Relaxed structures from a DFT study of interstitial H near the interface of Si3N4 on the polar faces of GaN

They can include metastable forms and reference structures, such as a clean host or a free molecule. Learned potentials proposed many of the starting structures, and made any amorphous part.

A periodic cell (Ga75H22N146Si50, net moment 1 μB), relaxed in r2SCAN:
293
Lattice="11.4786 0 0 -0.4415 11.4701 0 -0.2932 -0.2245 23.9293" pbc="T T T"
H 7.219 10.31 0.019
N 10.251 1.11 0.224
N 0.024 6.615 0.543
N 9.175 4.442 0.597
N 6.954 1.967 0.755
Ga 8.775 2.427 0.811
N 3.827 2.712 0.84
N 0.739 3.55 0.819
N 6.124 4.978 0.765
N 2.159 8.847 0.835
N 10.536 9.616 0.799
N 4.3 11.088 0.782
N 1.684 0.424 0.864
N 3.046 5.766 0.872
N 8.294 7.348 0.932
N 5.256 8.074 0.897
N 7.411 10.408 1.007
Ga 0.367 1.66 1.325
Ga 9.233 10.973 1.294
Ga 5.687 3.175 1.419
Ga 10.915 4.842 1.409
Ga 4.742 6.256 1.418
Ga 1.77 7.019 1.367
Ga 10.128 7.824 1.351
Ga 0.834 10.173 1.394
Ga 6.531 0.282 1.452
Ga 3.368 0.899 1.461
Ga 2.559 4.074 1.462
Ga 7.846 5.54 1.454
Ga 3.908 9.336 1.491
Ga 6.993 8.614 1.556
H 8.823 2.436 2.695
N 0.316 1.727 3.333
N 10.931 4.816 3.342
N 10.09 7.834 3.317
N 9.207 10.94 3.299
N 6.511 0.2 3.41
N 3.459 0.943 3.414
N 5.63 3.25 3.383
N 2.537 3.993 3.408
N 7.862 5.54 3.384
N 4.802 6.306 3.39
N 1.676 7.079 3.354
N 3.893 9.354 3.413
N 0.8 10.113 3.37
N 6.987 8.615 3.463
N 8.732 2.496 3.737
Ga 1.664 0.445 3.984
Ga 3.868 2.732 4.037
Ga 0.771 3.493 4.002
Ga 6.088 5.021 4.033
Ga 3.007 5.796 3.985
Ga -0.066 6.59 4.018
Ga 8.332 7.335 4.019
Ga 2.106 8.852 4.025
Ga 10.515 9.634 3.978
Ga 7.442 10.43 4.014
Ga 10.114 1.18 4.1
Ga 6.907 1.97 4.088
Ga 9.199 4.327 4.092
Ga 5.215 8.077 4.06
Ga 4.322 11.143 4.063
N 10.513 9.637 5.942
N 1.674 0.452 5.965
N 10.096 1.198 6.041
N 6.956 1.972 6.029
N 3.88 2.739 5.989
N 0.787 3.5 5.964
N 9.203 4.297 6.021
N 6.101 5.024 5.976
N 3.006 5.797 5.951
N -0.078 6.573 5.968
N 8.325 7.341 5.963
N 5.212 8.09 5.995
N 2.115 8.868 5.974
N 7.439 10.414 5.97
N 4.326 11.149 6.008
Ga 6.534 0.185 6.643
Ga 3.431 0.957 6.63
Ga 8.745 2.485 6.613
Ga 5.637 3.248 6.638
Ga 2.555 4.018 6.609
Ga 10.978 4.788 6.629
Ga 7.859 5.563 6.604
Ga 4.767 6.295 6.606
Ga 1.698 7.08 6.597
Ga 10.09 7.867 6.607
Ga 6.989 8.622 6.583
Ga 3.877 9.362 6.619
Ga 0.794 10.145 6.625
Ga 9.202 10.887 6.648
Ga 0.381 1.723 6.663
N 7.861 5.567 8.532
N 1.706 7.083 8.539
N 6.985 8.623 8.527
N 6.533 0.181 8.595
N 3.434 0.961 8.587
N 0.385 1.724 8.627
N 8.746 2.492 8.565
N 5.647 3.239 8.579
N 2.564 4.014 8.568
N 10.988 4.786 8.573
N 4.775 6.286 8.552
N 10.099 7.898 8.557
N 3.881 9.352 8.557
N 0.806 10.144 8.599
N 9.202 10.896 8.6
Ga 9.193 4.299 9.142
Ga 8.325 7.355 9.136
Ga 5.223 8.079 9.146
Ga 10.076 1.221 9.211
Ga 6.979 1.974 9.204
Ga 3.879 2.745 9.236
Ga 6.112 5.019 9.181
Ga 3.002 5.796 9.205
Ga -0.062 6.599 9.151
Ga 2.124 8.853 9.226
Ga 7.432 10.387 9.211
Ga 4.301 11.134 9.194
Ga 1.699 0.435 9.302
Ga 0.827 3.51 9.267
Ga 10.539 9.671 9.299
N 8.34 7.377 11.048
N 10.057 1.239 11.149
N 9.19 4.34 11.064
N 6.133 4.983 11.125
N 2.999 5.798 11.149
N -0.064 6.633 11.068
N 5.241 8.044 11.081
N 4.266 11.089 11.127
N 6.984 1.957 11.169
N 3.885 2.751 11.187
N 2.141 8.826 11.18
N 7.423 10.39 11.173
N 1.712 0.424 11.282
N 0.822 3.524 11.259
N 10.551 9.739 11.327
Ga 6.469 0.151 11.722
Ga 8.766 2.562 11.703
Ga 10.953 4.865 11.661
Ga 7.864 5.622 11.726
Ga 4.788 6.251 11.712
Ga 10.088 7.896 11.739
Ga 6.992 8.584 11.712
Ga 5.66 3.214 11.784
Ga 1.671 7.047 11.82
Ga 3.926 9.277 11.757
Ga 3.483 0.96 11.883
Ga 0.343 1.707 11.867
Ga 2.598 4.051 11.934
Ga 9.122 10.996 11.88
Ga 0.927 10.096 12.014
H 0.194 1.517 13.403
H 3.77 1.12 13.46
N 6.102 -0.011 13.552
N 8.939 2.951 13.552
N 10.791 5.197 13.591
N 8.08 5.774 13.64
N 5.013 6.101 13.603
N 9.999 7.816 13.634
N 6.986 8.28 13.598
N 1.405 7.118 13.742
N 4.065 8.673 13.745
N 2.957 4.275 13.802
N 9.027 -0.013 13.932
N 5.583 3.131 13.869
N 1.586 9.805 13.945
H -0.015 4.533 14.006
H 6.556 3.379 14.085
Si 9.147 4.569 14.086
H 4.266 9.612 14.125
Si 8.403 7.417 14.151
Si 5.5 7.605 14.197
Si -0.215 6.832 14.265
H 0.455 2.664 14.443
Si 4.563 4.646 14.356
Si 2.391 8.325 14.48
H 9.329 10.962 14.479
Si 5.6 1.324 14.575
Si 6.962 11.167 14.617
Si 8.836 1.709 14.706
N 0.56 3.396 15.151
Si 0.917 10.597 15.231
N 7.259 1.367 15.278
Si 2.183 3.903 15.268
N 1.542 0.805 15.478
N 10.69 10.641 15.64
N 3.38 2.738 15.846
N 9.203 4.32 15.753
N 4.662 0.454 15.903
N 10.106 1.832 15.891
N 5.698 7.641 15.906
N 8.473 7.854 15.855
N 6.594 10.166 15.925
N -0.38 6.782 16.012
N 4.722 4.833 16.084
Si -0.085 0.803 16.241
Si 10.619 3.455 16.169
N 2.81 8.032 16.168
Si 3.031 1.175 16.27
H 9.051 5.113 16.363
N 1.962 5.251 16.397
Si 7.043 8.581 16.438
Si 9.814 7.581 16.889
Si 4.382 7.923 16.901
N 1.304 10.03 16.876
Si 5.276 10.859 16.914
Si 4.553 3.342 16.975
H 6.435 2.058 17.058
Si 0.509 5.749 17.15
Si 3.459 5.393 17.197
Si -0.352 10.197 17.264
N 4.252 9.573 17.525
N 11.08 4.21 17.605
Si 2.516 9.164 17.593
N 5.711 2.364 17.715
H 6.813 6.055 17.842
N 2.599 1.352 17.915
N 10.323 8.914 17.913
N -0.126 0.319 17.956
N 9.404 6.436 18.084
N 4.072 6.694 18.1
N 7.088 8.761 18.147
N 6.855 0.117 18.163
N 3.514 4.002 18.193
H 2.058 0.611 18.332
H 8.747 2.148 18.567
N 0.613 6.744 18.585
Si 7.933 6.002 18.795
Si 2.689 2.731 18.922
Si 7.378 10.357 18.866
Si 10.059 3.89 19.034
Si 5.915 1.272 19.142
N 9.633 2.207 19.064
Si 10.369 0.692 19.348
N 8.354 4.431 19.327
N 2.116 8.848 19.327
Si 10.573 6.513 19.368
N 8.993 10.674 19.444
Si 10.124 9.305 19.613
Si 6.505 8.127 19.714
Si 4.281 6.274 19.822
N 4.989 -0.07 19.95
N 1.321 3.04 19.946
Si 1.612 7.269 19.937
N 3.832 2.29 20.104
N 10.93 4.973 20.066
N 5.429 4.894 20.161
N 7.507 6.871 20.249
N 2.571 5.861 20.271
N 9.908 7.786 20.297
N 4.899 7.919 20.271
N 6.644 9.754 20.306
N 6.413 2.463 20.373
Si 7.108 4.043 20.418
N 2.158 0.319 20.487
Si 1.13 4.656 20.603
N -0.019 9.894 20.575
Si 1.725 10.064 20.57
Si 3.786 0.733 20.792
Si 4.899 3.36 20.758
Si 4.784 9.732 20.8
N 11.012 0.951 21.027
Si 1.147 1.605 21.013
H -0.377 10.718 21.072
Si 8.708 7.408 21.458
H 0.164 8.232 21.513
N 0.71 7.371 21.557
N 3.141 9.876 21.67
H 7.555 0.946 21.892
Si 7.26 10.116 21.902
N 8.356 0.315 22.003
N 7.357 4.315 22.151
N 0.769 4.825 22.314
N 9.557 6.058 22.33
N 8.226 8.784 22.313
Si 9.838 1.222 22.369
N 4.512 3.632 22.412
N 5.532 10.148 22.398
N 4.075 0.937 22.47
N 1.666 2.291 22.518
N 10.108 3.028 22.467
H 5.483 6.12 22.567
Si -0.157 6.242 22.647
Si 8.975 4.434 22.772
Si 5.781 4.722 22.941
Si 3.42 2.399 23.046
Si 0.365 3.34 23.022
Si 4.053 10.826 22.959
H 1.92 8.624 23.742
H 10.174 9.388 23.706
H 7.951 7.262 23.849
H 4.999 7.9 23.806

A periodic cell (Ga75H22N146Si50, charge -1), relaxed in r2SCAN:
293
Lattice="11.4786 0 0 -0.4415 11.4701 0 -0.2932 -0.2245 23.9293" pbc="T T T"
H 7.222 10.245 -0.001
N 10.164 1.227 0.411
N 0.04 6.624 0.54
N 6.99 1.964 0.742
N 9.187 4.428 0.665
N 10.566 9.611 0.733
N 1.673 0.434 0.841
N 3.844 2.708 0.843
N 0.762 3.56 0.839
N 6.137 4.973 0.774
N 2.174 8.847 0.831
N 4.279 11.08 0.762
N 3.066 5.769 0.871
N 8.302 7.37 0.934
N 5.279 8.077 0.913
N 7.417 10.401 0.976
Ga 8.731 2.514 1.222
Ga 10.139 7.837 1.346
Ga 9.249 10.946 1.26
Ga 6.521 0.273 1.41
Ga 0.381 1.67 1.383
Ga 5.71 3.154 1.434
Ga 10.951 4.87 1.422
Ga 4.76 6.259 1.431
Ga 1.79 7.022 1.371
Ga 0.846 10.178 1.385
Ga 3.361 0.897 1.462
Ga 2.587 4.077 1.476
Ga 7.85 5.572 1.465
Ga 3.922 9.333 1.497
Ga 7.008 8.636 1.602
N 8.812 2.586 3.177
N 9.283 10.878 3.2
N 6.45 0.177 3.326
N 10.983 4.837 3.339
N 10.117 7.83 3.306
N 3.444 0.949 3.41
N 0.308 1.728 3.354
N 5.682 3.232 3.387
N 2.571 3.991 3.416
N 7.874 5.575 3.384
N 4.824 6.313 3.397
N 1.7 7.081 3.355
N 3.905 9.346 3.414
N 0.833 10.114 3.358
N 7.015 8.657 3.496
Ga 10.543 9.636 3.949
Ga 1.65 0.455 3.99
Ga 9.973 1.201 4.004
Ga 7.091 1.917 3.988
Ga 3.919 2.725 4.03
Ga 0.793 3.486 3.999
Ga 9.215 4.285 3.96
Ga 6.112 5.01 4.022
Ga 3.031 5.798 3.986
Ga -0.045 6.596 4.016
Ga 8.348 7.361 4.021
Ga 2.127 8.853 4.023
Ga 7.487 10.551 4.029
Ga 4.319 11.151 4.039
Ga 5.249 8.092 4.063
H 8.358 0.745 4.617
N 9.214 4.265 5.925
N 10.527 9.649 5.926
N 1.696 0.455 5.969
N 10.144 1.235 6.014
N 6.973 2.015 5.988
N 3.895 2.746 5.986
N 0.814 3.514 5.96
N 6.112 5.038 5.97
N 3.021 5.805 5.953
N -0.066 6.581 5.967
N 8.346 7.334 5.966
N 5.222 8.091 6.001
N 2.129 8.874 5.976
N 7.445 10.376 6.01
N 4.346 11.159 5.994
Ga 6.568 0.209 6.6
Ga 3.453 0.963 6.617
Ga 0.401 1.736 6.642
Ga 8.764 2.475 6.584
Ga 5.659 3.256 6.609
Ga 2.574 4.025 6.598
Ga 10.975 4.782 6.584
Ga 7.887 5.543 6.558
Ga 4.783 6.301 6.598
Ga 1.711 7.085 6.593
Ga 10.102 7.882 6.595
Ga 7.002 8.609 6.587
Ga 3.897 9.374 6.608
Ga 0.804 10.153 6.614
Ga 9.212 10.92 6.606
N 10.991 4.79 8.546
N 7.881 5.562 8.503
N 1.717 7.089 8.539
N 6.994 8.616 8.539
N 6.546 0.193 8.574
N 3.448 0.968 8.582
N 0.403 1.732 8.624
N 8.76 2.497 8.55
N 5.658 3.245 8.568
N 2.576 4.022 8.565
N 4.786 6.29 8.552
N 10.11 7.905 8.552
N 3.892 9.359 8.555
N 0.818 10.151 8.596
N 9.218 10.907 8.582
Ga 9.204 4.298 9.128
Ga -0.055 6.601 9.134
Ga 8.337 7.35 9.121
Ga 5.232 8.082 9.142
Ga 10.091 1.228 9.191
Ga 6.991 1.981 9.184
Ga 3.893 2.752 9.221
Ga 0.834 3.519 9.247
Ga 6.128 5.023 9.16
Ga 3.013 5.802 9.198
Ga 2.134 8.861 9.218
Ga 7.445 10.393 9.18
Ga 4.32 11.143 9.175
Ga 1.713 0.443 9.289
Ga 10.547 9.68 9.28
N 8.348 7.377 11.04
N 10.066 1.245 11.14
N 9.198 4.342 11.056
N 6.143 4.991 11.115
N 3.005 5.804 11.148
N -0.059 6.637 11.059
N 5.244 8.049 11.082
N 4.276 11.095 11.117
N 6.993 1.962 11.162
N 3.893 2.759 11.181
N 0.827 3.532 11.249
N 2.145 8.834 11.181
N 7.431 10.393 11.158
N 1.724 0.431 11.283
N 10.558 9.744 11.322
Ga 6.479 0.154 11.71
Ga 8.774 2.565 11.695
Ga 10.959 4.871 11.652
Ga 7.872 5.624 11.717
Ga 4.796 6.254 11.705
Ga 10.093 7.9 11.731
Ga 6.999 8.588 11.7
Ga 3.931 9.284 11.749
Ga 5.67 3.222 11.772
Ga 1.675 7.053 11.814
Ga 3.497 0.967 11.866
Ga 0.35 1.715 11.855
Ga 2.601 4.056 11.925
Ga 9.129 11 11.859
Ga 0.929 10.105 12.009
H 0.204 1.527 13.394
N 6.1 -0.02 13.543
H 3.815 1.135 13.456
N 8.944 2.951 13.551
N 10.791 5.202 13.588
N 8.08 5.776 13.636
N 5.009 6.102 13.603
N 9.997 7.821 13.631
N 6.983 8.281 13.593
N 1.401 7.125 13.74
N 4.058 8.678 13.745
N 2.948 4.275 13.8
N 9.021 -0.007 13.935
N 5.576 3.136 13.863
H -0.016 4.536 14.003
N 1.569 9.813 13.961
H 6.547 3.38 14.09
Si 9.148 4.572 14.082
Si 8.4 7.419 14.148
H 4.263 9.617 14.124
Si 5.495 7.609 14.193
Si -0.219 6.837 14.264
H 0.442 2.658 14.448
Si 4.555 4.646 14.353
Si 2.384 8.333 14.481
H 9.319 10.965 14.48
Si 5.575 1.317 14.555
Si 6.954 11.171 14.616
Si 8.826 1.711 14.708
N 0.548 3.395 15.153
N 7.242 1.371 15.268
Si 2.171 3.901 15.266
Si 0.893 10.594 15.251
N 1.517 0.802 15.501
N 9.2 4.326 15.75
N 10.669 10.64 15.675
N 3.363 2.732 15.845
N 4.647 0.447 15.9
N 10.089 1.832 15.907
N 5.693 7.644 15.905
N 8.468 7.857 15.856
N 6.586 10.17 15.925
N -0.388 6.787 16.015
N 4.707 4.827 16.085
Si 10.609 3.455 16.173
N 2.802 8.036 16.17
Si -0.108 0.801 16.277
Si 3.016 1.17 16.278
H 9.045 5.117 16.36
N 1.95 5.251 16.395
Si 7.037 8.585 16.44
Si 9.804 7.582 16.897
Si 4.374 7.922 16.901
N 1.288 10.026 16.894
Si 5.268 10.86 16.916
Si 4.535 3.336 16.976
H 6.415 2.051 17.052
Si 3.446 5.389 17.2
Si 0.498 5.748 17.152
Si -0.364 10.196 17.297
N 4.247 9.571 17.529
N 11.071 4.205 17.611
Si 2.509 9.162 17.601
N 5.692 2.354 17.711
H 6.813 6.041 17.833
N 2.587 1.349 17.924
N 10.303 8.913 17.937
N -0.146 0.314 17.999
N 9.397 6.431 18.087
N 4.063 6.692 18.099
N 6.852 0.118 18.168
N 3.493 3.997 18.192
N 7.086 8.764 18.151
H 2.047 0.607 18.343
N 0.605 6.743 18.586
H 8.736 2.136 18.655
Si 7.926 5.987 18.794
Si 2.669 2.728 18.934
Si 7.37 10.358 18.877
Si 5.91 1.273 19.148
N 9.641 2.202 19.113
Si 10.059 3.883 19.051
N 8.353 4.422 19.333
N 2.103 8.845 19.33
Si 10.362 0.684 19.418
Si 10.567 6.508 19.373
N 8.978 10.67 19.497
Si 10.108 9.294 19.642
Si 6.503 8.123 19.72
Si 4.278 6.271 19.825
N 4.972 -0.067 19.941
Si 1.605 7.263 19.942
N 1.296 3.025 19.961
N 3.814 2.298 20.114
N 10.928 4.973 20.073
N 5.425 4.897 20.161
N 7.499 6.858 20.244
N 2.566 5.856 20.27
N 9.899 7.77 20.313
N 4.894 7.919 20.268
N 6.636 9.754 20.311
N 6.399 2.472 20.362
Si 7.114 4.035 20.438
N 2.139 0.318 20.5
Si 1.122 4.648 20.616
N -0.03 9.888 20.593
Si 1.715 10.062 20.577
Si 3.773 0.738 20.792
Si 4.895 3.365 20.758
Si 4.777 9.735 20.798
N 10.988 0.934 21.127
Si 1.128 1.596 21.055
H -0.389 10.704 21.107
Si 8.695 7.374 21.47
H 0.164 8.227 21.518
N 0.705 7.364 21.557
N 3.131 9.872 21.663
Si 7.255 10.103 21.913
N 8.357 0.292 22.129
N 7.365 4.304 22.17
N 0.774 4.825 22.322
N 8.2 8.751 22.305
N 4.518 3.631 22.414
N 9.551 6.034 22.354
N 5.52 10.146 22.392
H 7.565 0.823 22.516
N 4.074 0.934 22.464
Si 9.802 1.26 22.5
N 1.677 2.299 22.534
N 10.123 3.038 22.508
H 5.493 6.107 22.571
Si -0.159 6.236 22.656
Si 8.973 4.404 22.832
Si 0.38 3.347 23.049
Si 5.789 4.712 22.959
Si 4.037 10.82 22.954
Si 3.432 2.399 23.055
H 10.237 9.351 23.641
H 1.939 8.62 23.739
H 5.038 7.906 23.824
H 7.941 7.31 23.855

A periodic cell (Ga75H22N146Si50, charge -1), relaxed in r2SCAN:
293
Lattice="11.4786 0 0 -0.4415 11.4701 0 -0.2932 -0.2245 23.9293" pbc="T T T"
N 10.291 1.198 0.274
N 0.017 6.63 0.552
N 6.906 1.991 0.721
N 9.175 4.368 0.686
N 3.806 2.715 0.842
N 0.75 3.571 0.826
N 6.115 4.983 0.779
N 2.148 8.851 0.847
N 10.495 9.655 0.831
N 4.3 11.082 0.779
N 1.713 0.409 0.856
N 3.038 5.769 0.88
N 8.295 7.321 0.947
N 5.236 8.054 0.911
N 7.362 10.305 0.961
Ga 0.409 1.659 1.299
Ga 8.692 2.357 1.281
Ga 9.142 11.038 1.335
Ga 6.579 0.269 1.416
Ga 5.658 3.172 1.409
Ga 10.921 4.853 1.423
Ga 4.732 6.248 1.429
Ga 1.766 7.024 1.374
Ga 10.116 7.851 1.364
Ga 0.809 10.178 1.399
Ga 3.386 0.889 1.463
Ga 2.554 4.079 1.468
Ga 7.848 5.518 1.474
Ga 3.906 9.337 1.493
Ga 6.977 8.565 1.587
H 8.646 0.813 1.942
N 0.33 1.724 3.309
N 10.961 4.828 3.348
N 10.104 7.824 3.331
N 6.538 0.193 3.394
N 3.469 0.942 3.417
N 8.78 2.564 3.357
N 5.638 3.257 3.377
N 2.551 3.991 3.416
N 7.862 5.554 3.398
N 4.801 6.306 3.401
N 1.689 7.084 3.365
N 3.908 9.36 3.417
N 0.814 10.108 3.379
N 9.244 10.868 3.386
N 6.99 8.599 3.489
Ga 1.663 0.445 3.973
Ga 10.058 1.219 3.978
Ga 7.01 1.997 3.966
Ga 3.889 2.729 4.03
Ga 0.779 3.486 3.988
Ga 9.203 4.291 4.02
Ga 6.095 5.022 4.027
Ga 3.011 5.794 3.987
Ga -0.053 6.588 4.022
Ga 8.347 7.332 4.029
Ga 2.124 8.858 4.025
Ga 10.54 9.616 4.01
Ga 7.461 10.42 4.012
Ga 4.352 11.156 4.048
Ga 5.218 8.075 4.067
N 6.995 1.984 5.948
N 1.68 0.453 5.961
N 10.087 1.22 5.967
N 3.894 2.74 5.986
N 0.799 3.501 5.955
N 9.213 4.288 5.975
N 6.109 5.029 5.975
N 3.014 5.798 5.958
N -0.067 6.575 5.976
N 8.34 7.342 5.976
N 5.22 8.089 6.005
N 2.131 8.87 5.98
N 10.537 9.63 5.976
N 7.443 10.409 5.977
N 4.339 11.156 6.002
Ga 6.554 0.206 6.604
Ga 3.438 0.96 6.615
Ga 0.37 1.723 6.622
Ga 8.758 2.491 6.583
Ga 5.665 3.239 6.597
Ga 2.565 4.016 6.599
Ga 10.98 4.784 6.603
Ga 7.875 5.555 6.58
Ga 4.776 6.293 6.604
Ga 1.709 7.082 6.597
Ga 10.102 7.866 6.617
Ga 6.998 8.623 6.582
Ga 3.892 9.37 6.614
Ga 0.811 10.148 6.628
Ga 9.214 10.905 6.605
N 8.754 2.496 8.546
N 7.872 5.566 8.519
N 1.714 7.087 8.544
N 6.992 8.625 8.531
N 6.542 0.193 8.571
N 3.44 0.965 8.579
N 0.386 1.725 8.604
N 5.66 3.237 8.553
N 2.571 4.016 8.564
N 10.992 4.788 8.559
N 4.782 6.287 8.555
N 10.105 7.898 8.569
N 3.889 9.357 8.558
N 0.817 10.148 8.605
N 9.211 10.906 8.577
Ga 9.201 4.299 9.13
Ga -0.055 6.598 9.147
Ga 8.329 7.354 9.13
Ga 5.23 8.082 9.142
Ga 10.081 1.226 9.194
Ga 6.989 1.979 9.189
Ga 3.891 2.748 9.217
Ga 0.829 3.51 9.247
Ga 6.122 5.016 9.163
Ga 3.008 5.798 9.201
Ga 2.132 8.858 9.226
Ga 7.44 10.397 9.188
Ga 4.313 11.142 9.178
Ga 1.704 0.443 9.287
Ga 10.543 9.679 9.283
N 8.342 7.378 11.046
N 10.06 1.244 11.139
N 9.195 4.343 11.057
N 6.137 4.986 11.116
N 3.002 5.802 11.149
N -0.061 6.635 11.068
N 5.242 8.048 11.081
N 4.273 11.095 11.117
N 6.989 1.962 11.161
N 3.892 2.757 11.176
N 0.825 3.527 11.248
N 2.144 8.832 11.185
N 7.426 10.395 11.161
N 1.715 0.43 11.275
N 10.553 9.744 11.323
Ga 6.473 0.157 11.715
Ga 8.77 2.566 11.698
Ga 10.957 4.868 11.657
Ga 7.868 5.624 11.72
Ga 4.793 6.254 11.707
Ga 10.09 7.899 11.735
Ga 6.995 8.589 11.705
Ga 5.664 3.219 11.776
Ga 1.674 7.051 11.821
Ga 3.929 9.284 11.752
Ga 3.488 0.966 11.868
Ga 0.346 1.712 11.858
Ga 2.6 4.053 11.927
Ga 9.125 11.001 11.867
Ga 0.927 10.104 12.011
H 3.77 1.125 13.449
H 0.198 1.524 13.396
N 6.1 -0.005 13.548
N 8.941 2.954 13.55
N 10.79 5.202 13.59
N 8.079 5.778 13.638
N 5.011 6.106 13.602
N 9.995 7.821 13.633
N 6.982 8.285 13.595
N 1.4 7.126 13.744
N 4.059 8.681 13.745
N 2.949 4.28 13.8
N 9.023 -0.006 13.933
N 5.577 3.136 13.866
H -0.018 4.538 14.009
N 1.572 9.814 13.956
H 6.549 3.385 14.086
Si 9.147 4.574 14.085
H 4.262 9.619 14.126
Si 8.399 7.422 14.152
Si 5.495 7.613 14.197
Si -0.22 6.838 14.268
Si 4.555 4.652 14.355
H 0.448 2.664 14.453
Si 2.384 8.335 14.484
H 9.323 10.968 14.481
Si 5.593 1.328 14.573
Si 6.957 11.174 14.618
Si 8.833 1.715 14.707
N 0.552 3.402 15.155
Si 0.9 10.599 15.247
N 7.254 1.374 15.275
Si 2.175 3.91 15.269
N 1.526 0.807 15.493
N 10.674 10.644 15.663
N 3.369 2.742 15.845
N 9.199 4.326 15.752
N 4.654 0.46 15.903
N 10.099 1.837 15.898
N 5.692 7.651 15.907
N 8.467 7.861 15.857
N 6.588 10.175 15.927
N -0.39 6.79 16.016
N 4.71 4.837 16.084
Si 10.612 3.46 16.176
N 2.804 8.041 16.17
Si -0.1 0.805 16.267
Si 3.02 1.18 16.276
H 9.042 5.116 16.364
N 1.953 5.259 16.398
Si 7.037 8.589 16.445
Si 9.803 7.586 16.9
Si 4.375 7.93 16.904
N 1.29 10.03 16.889
Si 5.271 10.868 16.922
Si 4.54 3.346 16.978
H 6.425 2.063 17.062
Si 3.449 5.399 17.202
Si 0.5 5.755 17.157
Si -0.365 10.2 17.289
N 4.245 9.581 17.527
N 11.072 4.215 17.612
Si 2.508 9.169 17.604
N 5.698 2.367 17.715
H 6.811 6.049 17.842
N 2.588 1.361 17.92
N 10.304 8.918 17.933
N -0.141 0.321 17.983
N 9.395 6.437 18.09
N 4.066 6.701 18.101
N 6.85 0.127 18.17
N 3.501 4.007 18.193
N 7.083 8.771 18.154
H 2.054 0.617 18.344
H 8.731 2.153 18.618
N 0.604 6.753 18.588
Si 7.924 5.997 18.804
Si 2.678 2.738 18.933
Si 7.37 10.367 18.88
N 9.635 2.212 19.08
Si 10.056 3.893 19.053
Si 5.907 1.283 19.155
N 8.351 4.433 19.344
N 2.104 8.854 19.332
Si 10.361 0.697 19.393
Si 10.565 6.517 19.376
N 8.981 10.679 19.477
Si 10.108 9.304 19.64
Si 6.503 8.134 19.727
Si 4.278 6.283 19.83
N 4.976 -0.06 19.946
Si 1.601 7.275 19.947
N 1.308 3.044 19.955
N 3.824 2.298 20.108
N 10.929 4.982 20.072
N 5.422 4.906 20.168
N 2.565 5.87 20.272
N 7.497 6.868 20.252
N 9.896 7.779 20.314
N 4.894 7.93 20.272
N 6.641 9.763 20.315
N 6.4 2.481 20.371
Si 7.112 4.046 20.449
N 2.144 0.327 20.491
Si 1.124 4.662 20.618
N -0.03 9.899 20.588
Si 1.715 10.072 20.58
Si 3.774 0.741 20.797
Si 4.892 3.372 20.764
Si 4.78 9.747 20.804
Si 1.128 1.608 21.034
N 10.994 0.954 21.073
H -0.389 10.722 21.091
Si 8.695 7.386 21.48
H 0.158 8.239 21.524
N 0.698 7.374 21.563
N 3.133 9.885 21.668
Si 7.264 10.129 21.918
N 8.362 0.315 22.087
N 7.352 4.311 22.182
N 0.776 4.841 22.323
N 8.207 8.771 22.308
H 7.557 0.883 22.373
N 4.499 3.64 22.416
N 9.539 6.035 22.365
N 5.523 10.163 22.391
N 4.063 0.942 22.472
Si 9.831 1.265 22.463
N 1.659 2.303 22.525
N 10.119 3.063 22.466
H 5.477 6.113 22.575
Si -0.172 6.242 22.662
Si 8.963 4.389 22.846
Si 0.36 3.358 23.032
Si 5.776 4.717 22.962
Si 4.046 10.832 22.966
Si 3.409 2.404 23.052
H 10.125 9.433 23.739
H 4.996 7.879 23.821
H 1.908 8.629 23.755
H 7.946 7.244 23.866
H 6.874 9.876 23.921
